According to RPBE, the titanium tungsten silicide TiWSi (P-62m) has a ΔHf of -0.46 eV per atom.